Computed values

We ran MS2 on MgZrPdZn (F-43m) and found that its computed bandgap is 0.00 eV. When hexagonal YAg2Al3 (P6/mmm) is calculated with PBEsol, the compression modulus is 99 GPa. We ran r2SCAN on tetragonal Fr2CsBiH2F4 (I4/mmm) and found that its electron band mass is 1.07 mₑ. When rhombohedral ordered CdSe0.5Te0.5 (R3m) (+2% uniaxial strain along [0001], other dimensions held) is calculated with HSE06, the computed Eg (direct) is 0.951 eV. When tetragonal magnesium boron nitride (P4/mmm) (+2.4% uniaxial strain along [110], other dimensions held) is calculated with M06, the computed Eg (direct) is 2.485 eV. We ran OFR2 on WMo2 (P4/nmm) (on the lattice of TaMo2) and found that its density of states within about 0.2 eV of the Fermi energy is 0.556 states/eV per atom. When orthorhombic ordered Cs0.25K0.25Na0.5C (Pmm2) is calculated with PET-OMat-S (machine-learned potential), the average volume per atom is 22.5 Å³/atom. We ran PET-OMAD-S (machine-learned potential) on monoclinic ordered Y2NBr1.5Cl1.5 (Cm) and found that its average volume per atom is 24.2 Å³/atom. We ran r2SCAN on m-lanthanum niobate (-2% biaxial strain in the (010) plane) and found that its εs is 27.0. In experiments on unstrained LaNbO4 (C2/c), the static permittivity is 20 (ceramic, microwave frequency). We ran PET-OMat-S (machine-learned potential) on tetragonal SrCdZn (P4/nmm) (remark: doubtful: it relaxed to a cell whose proportions differ from the given one's by over 8%; without LO-TO splitting) and found that its highest Γ-point phonon frequency is 131 cm⁻¹. When rhombohedral CoAl4 (R-3m) is calculated with PBEsol (remark: without LO-TO splitting), the highest Γ-point phonon frequency is 355 cm⁻¹. We ran r2SCAN+SOC on orthorhombic NbRuRhPt (Pmmm) (on the lattice of MoRuRhPt) and found that its density of states within about 0.2 eV of the Fermi energy is 0.462 states/eV per atom and its average vF is 5.647 10⁵ m/s. We ran LAK on orthorhombic ordered Ge0.5Si2.5C (Pmm2) and found that its formation energy is 0.28 eV/atom. We ran PBEsol on rhombohedral Cd3Be2S4Se (R3m) and found that its hole eff. mass (directional harmonic avg.) is 0.346 mₑ, its Voigt–Reuss–Hill shear modulus is 20.24 GPa, its Hill-averaged Young's modulus is 55.01 GPa, its elastic stiffness coefficient c11 is 85.04 GPa and its elastic stiffness coefficient c12 is 45.30 GPa. We ran RS-DDH on Al5P4As (I-4) and found that its computed Eg (direct) is 2.633 eV. We ran r2SCAN+D3(BJ) on 2H-TaS2 (P63/mmc) (+1.5% biaxial strain in the (0001) plane) and found that its density of states within about 0.2 eV of the Fermi energy is 0.804 states/eV per atom, its E_strain is 7.338 meV/atom and its mean in-plane stress σ∥ (positive = tensile) is 4.011 GPa.